First-principles data

When an ordered monolayer of the alcohol C12H26O (R-OH → RO* + H*, R = dodecyl, H* on a surface anion) on bare β-Ga2O3(010) (1.46 molecules per nm², 1 per cell) is calculated with BEEF-vdW on rev-vdW-DF2 geometries (remark: not checked against measurements; the uncoated surface has a lower, rebuilt form; includes a rearrangement of the surface), the grafting energy per molecule from the vapour onto the ungrafted surface (favourable when negative) is -3.13 eV.
We ran r²SCAN-D4//ωB97X-D3(BJ) on the reactant complex of the gas-phase insertion MoO2Cl2 + GeH2 → MoO2(GeH2Cl)Cl (singlet) (remark: not checked against measurements) and found that its enthalpy at 298 K with respect to the infinitely separated reactants is -102.7 kJ mol⁻¹.
When ZrO₂:Ce (Pca2₁, Ce on 6.25% of cation sites) ((111) film at +1% biaxial strain, one quasi-random Zr30Ce2O64 cell, uniform polarization reversal through the tetragonal structure) is calculated with HSE06 on r²SCAN+rVV10 geometries, the calculated band-gap energy (at the transition state) is 4.09 eV.
When a Si atom (in C6H18N3Si; bonded to 3 N, and to Ta of the surface) of reacted SiH(NMe2)3 (split into C6H18N3Si (on Ta) and H (on Ta)) on bare Ta(110) (coverage 0.81 per nm²) is calculated with PBEsol ΔSCF on r²SCAN+rVV10 geometries (remark: not checked against measurements; other products may be lower), the core-level Si 2p3/2 binding-energy shift (relative to Si bonded to H and 3 N in gaseous SiH(NMe2)3, after adding the adsorbate-free surface's work function) is -0.52 eV.
When aluminum at the hafnium position (Al_Hf) in o-hafnium(IV) oxide (Pca2₁) (net spin 1 μB at charge 0 and 0 μB at charge -1) is calculated with DD-r²SCAN (remark: the same atoms are lower as another defect; such values missed their lab check), the E_rel (q = 0, from the q = -1 geometry) is 1.36 eV, the Huang–Rhys factor S for relaxation in charge state 0 from the geometry of charge state -1 is 43, the effective phonon energy at charge 0, 0/-1 configuration coordinate is 27 meV, the E_rel (q = -1, from the q = 0 geometry) is 1.55 eV, the Huang–Rhys factor S for relaxation in charge state -1 from the geometry of charge state 0 is 45 and the effective phonon energy at charge -1, 0/-1 configuration coordinate is 31 meV.
We ran hybrid DFT (HSE06) on an oxygen vacancy (V_O) in the vicinity of the β-Ga₂O₃(-201)/amorphous Al₂O₃ interface (3.3 Å into the β-Ga2O3 from interface 1) (remark: one site in one model; this method missed its lab check) and found that its defect transition energy (+2/0) measured upward from the top of the β-Ga₂O₃ valence band is 3.06 eV.
We ran HSE06 on r²SCAN geometries on an In atom (bonded to 5 O; to 4 O without the defect; 3.33 Å from the defect) at an O vacancy (charge +2; the missing O was bonded to 4 In; nearest metals In at 2.0 Å, In at 2.3 Å, In at 2.5 Å, In at 2.6 Å and In at 3.1 Å) in amorphous In-Ga-Zn-O (In:Ga:Zn = 4:1:1) (remark: such values missed their lab check, which had only other elements; a learned potential made the glass; includes a lasting rearrangement of the glass) and found that its indium-115 quadrupolar coupling C_Q is -177 MHz.
We ran rev-vdW-DF2 on an ordered monolayer of the phosphonic acid C12H11O3P (R-PO(OH)2 → RPO3H* + ½ H2, R = biphenyl-4-yl) on bare Ni(111) (3.21 molecules per nm², 1 per cell) (remark: not checked against measurements) and found that its grafting energy per molecule from the vapour onto the ungrafted surface (favourable when negative) is -2.10 eV, its grafting energy per unit area from the vapour onto the ungrafted surface (negative = favourable) is -6.7 eV/nm² and its work function of the bare surface is 5.37 eV.
When the reaction Ge-Se + HCl → Ge-Cl + H-Se of one molecule with one Ge-Se bond in amorphous phase of GeSe₂ (at one 2.36 Å bond picked as typical, with the attacked Ge bonded to 4 Se, and the leaving Se to 2 Ge at an angle of 102° to the bond) is calculated with r²SCAN+rVV10 (remark: not checked against measurements; a learned potential made the glass), the pre-reactive complex energy relative to the separated reactants (free molecule and empty glass) is 0.44 eV.
We ran r²SCAN+rVV10 on the short-circuited CoSi₂(111)/wz-Al₀.₆₇Sc₀.₃₃N(0001)/CoSi₂(111) heterostructure with each electrode terminated by its Si plane (8 cation planes thick, ordered alloy with zigzag chains of the rarer cation, fluorite-type CoSi2 strained to fit the film, abrupt single-domain model, polarized from bottom to top, with one N vacancy in the outermost layer at the top interface, one per 83 Å², neutral cell, planes counted from the interface that the polarization points away from) (remark: not checked against measurements; an electrode reconstructed) and found that its cation–anion polar displacement along the film normal in cation plane 1 is 0.48 Å, its cation–anion polar displacement along the film normal in cation plane 2 is 0.51 Å, its cation–anion polar displacement along the film normal in cation plane 3 is 0.51 Å, its cation–anion polar displacement along the film normal in cation plane 4 is 0.50 Å, its cation–anion polar displacement along the film normal in cation plane 5 is 0.51 Å and its cation–anion polar displacement along the film normal in cation plane 6 is 0.50 Å.
We ran r²SCAN+rVV10 on the band of the O-C stretch of CH3 bonded to O (3 modes per cell) at the reacting site after the step O-H* + Si(nPr)(OMe)3 → O-Si(nPr)(OMe)2* + MeOH on a-SiO₂ (4.1 OH/nm²) (1.5 nm² cell) (remark: such values missed their lab check in r2SCAN+rVV10; one small patch, and a learned potential made the glass; the product may have lower forms) and found that its lowest harmonic frequency in the band is 1079 cm^-1, its max. harmonic freq. in the band is 1105 cm^-1, its ν̃_harm (E ⊥ surface) is 1100 cm^-1 and its harmonic vibrational frequency (E ∥ surface) is 1092 cm^-1.
When the (11 9 -1) surface of Ir (Fm-3m) (unreconstructed, vicinal to (110)) is calculated with LDA on rescaled PBEsol geometries (remark: not checked against measurements), the electron work function is 5.29 eV.
We ran optB86b-vdW on r²SCAN geometries on migration of the potassium interstitial in tungsten mononitride (Pm-3m) (remark: not checked against measurements) and found that its 3D migration barrier is 3.93 eV and its dissolution energy of K at the rate-limiting saddle point (reference: bulk potassium) is 9.53 eV.
When a W atom (in Cl4W; bonded to 4 Cl, and to 4 Cu of the surface) of the adsorbed product of the step WCl5 → WCl4* + Cl* on bare Cu(111) (coverage 1.14 per nm²) is calculated with PBEsol ΔSCF on r²SCAN+rVV10 geometries (remark: its lab check passed, but had no case like this; may be in another magnetic state; its calibration, in a metal, may not carry over; the product may have lower forms; less sure for a transition metal in a compound), the BE(W 4f7/2) relative to the Fermi edge with single-line experimental calibration is 31.72 eV.
When the band of the bend of OH bonded to two Al (2 modes per cell) at the reacting site before the step O-H* + O-Hf(OH)3* → (O)2Hf(OH)2* + H2O (earlier: HfCl4 binds at O-H and loses Cl as HCl, then H2O replaces the grafted group's Cl with OH, releasing HCl (three times)) on OH-terminated α-Al₂O₃(0001) with 15.3 bridging OH nm⁻² (1.4 nm² cell) is calculated with rev-vdW-DF2 (remark: such values missed their lab check in r2SCAN+rVV10), the intensity-weighted ⟨ν̃_harm⟩ is 970 cm^-1.
When Ge on Se's site in MgZnSe2 (P-4m2) (an ordered alloy) is calculated with r²SCAN+rVV10 (remark: the spin is unsure; this charge state isn't settled), the m_loc(Ge), q = -1, PAW-sphere projection is 0.31 μB.
When initially bare Ru(10-10), after adsorbing 17.4 F per nm² (0.92 nm² cell) is calculated with r²SCAN+rVV10 (remark: a rebuilt layer, which a real surface needn't reach; its electronic state is in doubt; r2SCAN+rVV10's magnetism here may be an artefact), the back bonds broken per computational cell is 8.
We ran DFT (PBEsol) on W₄₈Si₁₂C₄₀ in the amorphous state (melt-quenched) (remark: some light atoms bonded to each other; a learned potential made the glass) and found that its shortest Si–Si distance is 2.37 Å, its minimum Si–C interatomic distance is 1.80 Å, its minimum Si–W interatomic distance is 2.40 Å, its shortest C–C distance is 1.35 Å, its minimum C–W interatomic distance is 1.96 Å and its shortest W–W distance is 2.56 Å.
We ran TASK on a Si vacancy near the interface of nitrided SiO2 on Si0.75Ge0.25(110) strained to Si (2.7 Å into the Si0.75Ge0.25 from interface 1, at a site bonded to 2 Ge + 2 Si) (remark: one site in one model; a nearby site is lower; a lower state of another sort isn't counted; the defect moves or rebonds away from this site; includes a wider rearrangement of the stack; its rebonding leaves an atom further out short of a bond; the same calculation in HSE06 missed its lab check) and found that its energy of the 0/-1 transition level relative to the valence-band edge of Si₀.₇₅Ge₀.₂₅ is 0.65 eV.
When Ba on In's site in wurtzite InN (P63mc) is calculated with DFT (r2SCAN), the shortest Ba–N separation, defect charge 0 is 2.49 Å and the off-center distance of the Ba dopant, charge state 0 is 0.27 Å.
We ran G0W0@ωB97X-D3(BJ)//ωB97X-D3(BJ) on gaseous C4F10 (name: decafluorobutane) and found that its ionization energy of occupied level 1, counted from the highest, degenerate levels grouped is 13.5 eV, its ionization energy of occupied level 2, counted from the highest, degenerate levels grouped is 15.1 eV, its ionization energy of occupied level 3, counted from the highest, degenerate levels grouped is 16.0 eV, its ionization energy of occupied level 4, counted from the highest, degenerate levels grouped is 16.2 eV, its ionization energy of occupied level 5, counted from the highest, degenerate levels grouped is 16.5 eV and its ionization energy of occupied level 6, counted from the highest, degenerate levels grouped is 17.0 eV.
When the reaction 1/2 F2(g) → F(surface) on Si(111), each top Si atom capped by one F, after adsorption of 10.4 F nm⁻² (1.15 nm² cell) is calculated with r²SCAN+rVV10 (remark: this method missed its lab check on metals; a rebuilt layer, which a real surface needn't reach), the mean reaction energy between zero coverage and this coverage is -4.09 eV and the avg. reaction energy, initial coverage 6.9 nm⁻², final coverage as stated is -4.34 eV.
We ran transition-state theory with Eckart tunneling on ωB97M-V//ωB97X-D3(BJ) on the gas-phase ligand exchange SiBr3CH3 + Al(CH3)3 → SiBr2(CH3)2 + Al(CH3)2Br (remark: not checked against measurements) and found that its log10 k at 100 °C (high-pressure limit, k in cm³ molecule⁻¹ s⁻¹) is -27.5, its log10 k at 200 °C (high-pressure limit, k in cm³ molecule⁻¹ s⁻¹) is -25.0, its log10 k at 300 °C (high-pressure limit, k in cm³ molecule⁻¹ s⁻¹) is -23.3 and its log10 k at 400 °C (high-pressure limit, k in cm³ molecule⁻¹ s⁻¹) is -22.1.
We ran binary-encounter-Bethe (BEB) theory on G0W0 levels//ωB97X-D3(BJ) on gaseous Hf(OMe) (name: methoxohafnium) (remark: not checked against measurements) and found that its maximum total ionisation cross section by electron impact is 11.8 Å² and its energy of the electron-impact ionisation cross-section maximum is 58 eV.